Li₂TaNbO₆ (R3̄), at 4 GPa by GGA-PBE -> hole mass (harmonic mean over directions) 1.644 m_e
YInAl₂O₆ (P3̄m1) by LDA -> hole mass (harmonic mean over directions) 1.637 m_e
In₂GaP₃ (Imm2), +1.6% uniaxial strain along [010], other dimensions held by GGA-PBEsol -> hole mass (harmonic mean over directions) 0.133 m_e, energy relative to the unstrained cell 2.320 meV/atom, uniaxial stress, positive in tension 2.023 GPa
W₃MoS₄Se₄ (P3m1), -2% biaxial strain in the (0001) plane by GLLB-SC (remark: doubtful) -> hole mass (harmonic mean over directions) 0.924 m_e
Te6O11Br2 (Cmcm), +1.5% shear strain between [001] and [010] by r²SCAN -> hole mass (harmonic mean over directions) 1.119 m_e, energy relative to the unstrained cell 0.290 meV/atom, shear stress 0.351 GPa
YLuO₃ (R3c), -0.75% uniaxial strain along [11-20] by GGA-PBEsol (remark: doubtful) -> hole mass (harmonic mean over directions) 2.198 m_e
TiSiC₂ (R3m), on the lattice of ZrSiC2 by GGA-PBE (remark: doubtful) -> hole mass (harmonic mean over directions) 0.657 m_e
Mo₂TeS₃ (Cm), +3% uniaxial strain along [001] by PBE+D3(BJ) -> hole mass (harmonic mean over directions) 0.848 m_e, energy relative to the unstrained cell 8.862 meV/atom, uniaxial stress, positive in tension 5.028 GPa